{"compound": "Ru(chd) adsorbed on Ru/Si-terminated CsCl-type RuSi(110)", "system": "chd: 1,3-cyclohexadiene", "method": "RPBE//rev-vdW-DF2", "remark": "the same calculation in rev-vdW-DF2 missed its lab check", "formation energy w.r.t. Ru(s) + CH4(g) + H2(g) [eV]": 7.37}
{"compound": "hydroxylated monoclinic HfO2(-111) surface (2.3 terminal OH/nm², 2.3 bridging OH/nm²)", "system": "surface O atom (bonded to Hf, and to Hf of the adsorbate; accepting an H bond from O; level with the adsorbate-free surface's top heavy atom) beside the adsorbed product of the step O-Hf(NEtMe)3* → O-HfH(NEtMe)2* + MeN=CHMe (earlier: Hf(NEtMe)4 binds at O-H and loses NEtMe as HNEtMe), coverage 0.76 per nm²", "method": "r2SCAN ΔSCF on r2SCAN+rVV10 geometries", "remark": "its lab check passed, but had no case like this; the product may have lower forms", "O 1s XPS binding energy referred to the vacuum level of the surface before adsorption and calibrated to a single measured peak [eV]": 535.11, "O 1s relative binding energy (substrate line set to zero) [eV]": -0.09, "initial-state component of the O 1s binding energy shift with respect to the substrate line [eV]": -0.13, "O 1s core-level shift from the substrate line (final-state part only) [eV]": 0.04}
{"compound": "intermetallic Lu3Pd4", "space_group": "R-3, No. 148", "method": "DFT (r2SCAN)", "lattice parameter a (hexagonal setting) [Å]": 12.867, "hexagonal lattice constant c [Å]": 5.652}
{"compound": "Ru", "space_group": "P6_3/mmc, No. 194", "system": "Mo impurity", "method": "optB86b-vdW on r2SCAN geometries", "remark": "the same calculation in r2SCAN missed its lab check on differences between solutes", "equilibrium activation energy for diffusion by the vacancy mechanism, relative to its most stable site [eV]": 5.18}
{"compound": "electron-induced breakup of a free W(PF3) molecule into atomic tungsten, the PF3⁺ cation and 2 outgoing electrons", "method": "r2SCAN-D4//ωB97X-D3(BJ)", "remark": "not checked against measurements; includes a large, rough spin-orbit shift; a ground state's spin is unsure", "thermochemical threshold at 0 K [eV]": 12.10}
{"compound": "H interstitial in amorphous In-Zn-O (In:Zn = 5:1)", "system": "174-atom sample no. 2", "method": "HISS", "remark": "a learned potential made the glass; the activation energy is too high, to judge by measurements", "migration energy for long-range transport measured from the global-minimum site, charge state +1 [eV]": 1.27}
{"compound": "added Li atom in a-Na2Si2O5", "system": "charge +1, mean over cells", "method": "DFT (r2SCAN)", "remark": "not checked against measurements; a learned potential made the glass", "overall barrier to travel 10 Å from the most stable position [eV]": 1.27}
{"compound": "N2H4 adsorbed on amorphous SiO2 with 4.1 OH per nm²", "system": "coverage 0.69 per nm², intact", "method": "r2SCAN+rVV10", "remark": "one small patch, and a learned potential made the glass; the surface is metastable, as it has a lower form", "total Bader charge summed over the adsorbate atoms, net of nuclear charge [e]": 0.13, "adsorbate-induced shift of the vacuum level [eV]": -0.13}
{"compound": "theta-CuAl2", "space_group": "I4/mcm", "system": "Mn on Al's site", "method": "DFT (PBEsol)", "remark": "not checked against measurements", "relaxation volume [Å³]": -4.0, "solute local moment [Bohr magnetons]": 3.2, "defect-induced change in total magnetic moment [Bohr magnetons]": 3.4, "rate of change of formation energy with (001) in-plane biaxial tensile strain [meV/%]": 8, "slope of defect formation energy vs. axial tensile strain, uniaxial stress in the [100] direction [meV/%]": 3}
{"compound": "HfSiO4", "space_group": "I41/amd", "system": "vacancy of O next to interstitial H, charge -2, spin 1/2, about C1 symmetry", "method": "DD-PBE0 on HSE06 geometries", "total spin-up minus spin-down population of the H atoms [electrons]": 0.12, "total spin-up minus spin-down population of the Hf atoms [electrons]": 0.55, "total spin-up minus spin-down population of the O atoms [electrons]": 0.23, "total spin-up minus spin-down population of the Si atoms [electrons]": 0.10}
{"compound": "the gas-phase dissociation SnMe3(dmae) → SnMe3 + dmae", "system": "dmae: 2-dimethylaminoethoxo", "method": "r2SCAN-D4//ωB97X-D3(BJ)", "remark": "not checked against measurements", "bond cleavage energy at 0 K [eV]": 3.17}
{"compound": "zinc-blende BP", "space_group": "F-43m, No. 216", "system": "hafnium atom occupying a boron lattice site (Hf_{B}), charge +1, Hf relaxed off the site, no free-carrier scattering, 1e20 defects/cm³", "method": "PBEsol (partly with r2SCAN force constants) + T-matrix and Boltzmann transport", "remark": "the same calculation in r2SCAN missed its lab check on dopants that give free carriers; from a small supercell, whose images affect the defect strongly", "average phonon-defect scattering rate at 1.5 THz due to the mass difference only [ns⁻¹]": 1.6, "average phonon-defect scattering rate at 2 THz due to the mass difference only [ns⁻¹]": 7.2, "average phonon-defect scattering rate at 3 THz due to the mass difference only [ns⁻¹]": 180, "average phonon-defect scattering rate at 4 THz due to the mass difference only [ns⁻¹]": 520, "average phonon-defect scattering rate at 6 THz due to the mass difference only [ns⁻¹]": 68, "average phonon-defect scattering rate at 8 THz due to the mass difference only [ns⁻¹]": 66}
{"compound": "gas-phase dissociation AcOEt → OAc + C2H5", "system": "parent molecule: ethyl acetate", "method": "r2SCAN-D4//ωB97X-D3(BJ)", "remark": "not checked against measurements", "bond cleavage energy at 0 K [eV]": 3.24}
{"compound": "WF5(OH) → WF4(OH) + F (gas phase)", "method": "PBE0-D3(BJ)//ωB97X-D3(BJ)", "remark": "not checked against measurements", "bond cleavage energy at 0 K [eV]": 4.71}
{"compound": "a 4-atom Ni cluster on monolayer MoSe2", "system": "lowest form found, unreacted with the surface", "method": "rev-vdW-DF2", "remark": "the same calculation in r2SCAN+rVV10 missed its lab check; rests on an intact structure that is metastable against reacting with the surface", "cluster binding energy per atom vs. separated adatoms on the surface (positive = bound) [eV]": 0.10, "adatom detachment energy (one atom, final state an isolated adatom) [eV]": 0.30, "formation energy per atom relative to the bulk metal [eV]": 1.76, "energy cost of dividing into two surface-bound clusters with 2 and 2 atoms [eV]": 0.66}
{"compound": "amorphous InGaZnO4 of low density (5.53 g/cm³)", "system": "In atom (neighbours O at 2.08, 2.09, 2.12, 2.14 and 2.19 Å; nearest metal Zn at 3.08 Å; 6.31 Å from the defect) at an O vacancy (charge +1; the missing O was bonded to 1 Ga and 2 Zn; nearest metals Ga at 1.8 Å, Zn at 1.9 Å, Zn at 2.2 Å, Zn at 3.2 Å and Zn at 3.5 Å)", "method": "DFT (r2SCAN)", "remark": "a learned potential made the glass; this form is never the stable one in HSE06", "s-orbital spin population in the atom's PAW sphere [electrons]": 0.003, "p-projected spin density integrated over the atomic PAW sphere [electrons]": 0.003, "atomic d spin population ρ_d within the PAW radius [electrons]": 0.001}
{"compound": "indium phosphide InP", "space_group": "F-43m, No. 216", "system": "in uniaxial strain normal to (100), lateral lattice held", "method": "DFT (r2SCAN)", "frequency of the softest non-translational phonon mode in a small supercell under 33% tensile strain (negative values denote imaginary modes) [THz]": 0.44}
{"compound": "O atom elimination from RuO(OH) upon gas-phase electron capture to leave the Ru(OH)⁻ anion", "method": "PBE0-D3(BJ)//ωB97X-D3(BJ)", "remark": "not checked against measurements; a ground state's spin is unsure", "thermochemical threshold at 0 K [eV]": 4.13}
{"compound": "Sc-doped layered hexagonal GaN (33.3% of cation sites, layers held flat)", "system": "clamped to the wurtzite phase's (0001) plane at +3% biaxial strain, one quasi-random Ga32Sc16N48 cell", "method": "r2SCAN+rVV10", "cell volume normalised by the number of cation sites [Å³]": 23.14, "c/a": 1.362, "mean in-plane stress (tensile positive) [GPa]": -5.9}
{"compound": "the transition state in the aqueous cleavage of the Si-Si bond of SiH2(SiH3)-SiH3 (a cluster model of silicon) by H3PO4", "system": "3 further explicit waters, etchant at 1 mol/L, direct path with no adduct; at this point: Si-O forms, Si-Si breaks and 2 H transfers", "method": "ωB97M-V/SMD//B3LYP-D4", "Wiberg bond index of the Si–Si bond to the leaving group": 0.13, "charge of the central Si in Knizia's intrinsic atomic orbital scheme [e]": 0.76, "IAO charge on the leaving Si [e]": -0.18, "Wiberg bond index (WBI) for the incipient Si–O bond": 0.59}
{"compound": "a-InGaZnO (In:Ga:Zn = 3:2:1)", "system": "O atom (bonded to 1 In and 2 Ga at 1.90 to 2.21 Å), defect-free, quenched sample 2", "method": "HSE06 on r2SCAN geometries", "remark": "such values missed their lab check; a learned potential made the glass", "¹⁷O quadrupolar coupling constant C_Q [MHz]": 6.40}
{"compound": "N in place of one Rh atom 4.3 Å below the Al/Rh-terminated RhAl(110) surface", "system": "N relaxes off the site", "method": "BEEF-vdW on rescaled rev-vdW-DF2 geometries", "remark": "the same calculation in rev-vdW-DF2 missed its lab check on pure metals", "E_subst for N replacing Rh, with μ(N) = E(NH3, gas) − (3/2)E(H2, gas) and μ(Rh) = E(solid Rh) per atom [eV]": 4.22}
{"compound": "N2H4(ads) → NH2NH(ads) + H(ads) on the Cu(111) surface", "method": "harmonic transition-state theory on optB88-vdW//rev-vdW-DF2", "remark": "the same calculation in rev-vdW-DF2 missed its lab check on barriers", "base-10 logarithm of the forward reaction rate constant in s⁻¹ at 200 °C": 0.0, "base-10 logarithm of the forward reaction rate constant in s⁻¹ at 300 °C": 2.1, "base-10 logarithm of the forward reaction rate constant in s⁻¹ at 400 °C": 3.6, "log10 of the site-normalized backward rate constant in s⁻¹ at unit coverages, 300 °C": 3.7, "log10 of the reactive sticking coefficient at 300 °C": -6.9}
{"compound": "AlMe3 adsorbed on fluorinated anatase TiO2(001), with 4.7 terminal F per nm²", "system": "coverage 0.78 per nm², intact", "method": "r2SCAN+rVV10", "remark": "the real surface's reconstruction is left out; at best metastable, as a reacted form is lower in r2SCAN+rVV10", "total Bader charge summed over the adsorbate atoms, net of nuclear charge [e]": 0.25, "adsorbate-induced shift of the vacuum level [eV]": -0.31}